Computed values

HISS predicts that Sc₅Sb₄Se (Immm) has a D(E) averaged from about 0.4 eV below to about 0.4 eV above EF of 0.211 states/eV per atom.

SG4 predicts that B replacing P (site 1 of 2) in La₅P₄S (C2/m) (1-in-12 replacement) has a D(E) averaged from about 0.4 eV below to about 0.4 eV above EF of 0.335 states/eV per atom.

DFT (PBEsol) gives a neutral O vacancy in LaAg2O4 (C2/c) (28-atom cell) a D(E) averaged from about 0.4 eV below to about 0.4 eV above EF of 0.380 states/eV per atom.

TASK predicts that Nb replacing Ti in Ti-Mo-Co-Al compound TiMoCoAl (F4̄3m) (12.5% Nb doping) has a D(E) averaged from about 0.4 eV below to about 0.4 eV above EF of 0.458 states/eV per atom, a spin polarization around the Fermi energy of 27.94 %, a total spin moment ms of the cell of 31.76 μ_B and a highest spin magnetic moment among all atomic sites of 1.812 μ_B.

HSE06 hybrid DFT predicts that In replacing Pd (site 1 of 5) in magnesium palladium antimonide (MgPd₁₄Sb) (P4/mmm) (1-in-28 replacement) has a D(E) averaged from about 0.4 eV below to about 0.4 eV above EF of 0.649 states/eV per atom.

SCAN+rVV10 gives IrAgPtNiAl4 (Amm2) a D(E) averaged from about 0.4 eV below to about 0.4 eV above EF of 0.322 states/eV per atom.

AM05 gives calcium platinum copper phosphide (Ca₂Pt₇CuP₃) (I4̄m2) a D(E) averaged from about 0.4 eV below to about 0.4 eV above EF of 0.447 states/eV per atom.

r2SCAN+rVV10 gives Al replacing Ge in A15 Mo₃Ge (25% Al doping) a D(E) averaged from about 0.4 eV below to about 0.4 eV above EF of 0.477 states/eV per atom.

PBEsol+D3(BJ)-ATM gives neptunium gold silicide (NpAu₂Si₂) (I4/mmm) a D(E) averaged from about 0.4 eV below to about 0.4 eV above EF of 1.491 states/eV per atom, a spin polarization around the Fermi energy of 81.45 % and a highest spin magnetic moment among all atomic sites of 3.661 μ_B.

DFT-LDA predicts that neutral interstitial H in hafnium niobium nitride (Hf₄NbN₄) (I4/m) (36 atoms per supercell) has a D(E) averaged from about 0.4 eV below to about 0.4 eV above EF of 0.307 states/eV per atom.

AM05 predicts that aluminum zirconium carbide (Al₄Zr₂C₅) (R3̄m) has a D(E) averaged from about 0.4 eV below to about 0.4 eV above EF of 0.155 states/eV per atom.

DFT (PBEsol) predicts that Zn replacing Ga in Ca-Rh-Ga compound CaRh₃Ga₂ (P6/mmm) (1-in-12 replacement) has a D(E) averaged from about 0.4 eV below to about 0.4 eV above EF of 0.615 states/eV per atom.

HISS gives Rh replacing Nb (8-fold site) in γ-Nb₅Si₃ (1-in-20 replacement) a D(E) averaged from about 0.4 eV below to about 0.4 eV above EF of 0.491 states/eV per atom.

DFT (PBEsol) predicts that Ba2Cu4SnSb3 (P-4m2) has a D(E) averaged from about 0.4 eV below to about 0.4 eV above EF of 0.332 states/eV per atom.

HISS gives Y4GaAsS2 (P2/m) a D(E) averaged from about 0.4 eV below to about 0.4 eV above EF of 0.202 states/eV per atom.

HISS predicts that Al replacing Ge in titanium germanide (Ti₂Ge) (I4/mcm) (1-in-8 replacement) has a D(E) averaged from about 0.4 eV below to about 0.4 eV above EF of 0.369 states/eV per atom.